DFT results

Eu1 Rh1 Si3 (100) surface (I4mm, #107), Eu1 Rh1 Si3-terminated, with Eu1 Rh1 Si3 beneath
functional: r²SCAN
electron work function: 3.90 eV

hexagonal Laves phase HfAl2 (0001) surface, Hf-terminated, with Al beneath
functional: r²SCAN
electron work function: 3.60 eV

Ir2 Si1 (101) surface (Pnma, #62), Si-terminated, with Ir beneath
functional: r²SCAN
electron work function: 5.14 eV

YbCu (Pnma), (210) surface, ending in Cu over Yb
functional: r²SCAN
electron work function: 3.17 eV

Ca1 Ge1 P1 Ru2 (001) surface (I4mm, #107), terminated by half a layer of Ca, with Ge beneath
functional: r²SCAN
electron work function: 2.14 eV

L12 ScGa3 (100) surface, ScGa-terminated, with 2 Ga beneath
functional: r²SCAN
electron work function: 3.50 eV

Si4 Y5 (010) surface (Pnma, #62), Si-terminated, with Y beneath
functional: r²SCAN
electron work function: 4.48 eV

Ir3Ge (I4/mcm), (110) surface, ending in Ir over 2 Ir
functional: r²SCAN
electron work function: 5.30 eV

Pd1 Sn1 Y1 (10-10) surface (P-62m, #189), Pd1 Sn1 Y1-terminated, with Sn beneath
functional: r²SCAN
electron work function: 3.90 eV

Li3Au (Fm-3m), (100) surface, ending in 2 Li over LiAu
functional: r²SCAN
electron work function: 3.04 eV

Au2 Ir1 La4 Pt1 (001) surface (P2/m, #10), terminated by half a layer of Au, with 2 La beneath
functional: r²SCAN
electron work function: 3.57 eV

Cr2 P1 (11-21) surface (P-62m, #189), CrP-terminated, with Cr beneath
functional: r²SCAN
electron work function: 4.32 eV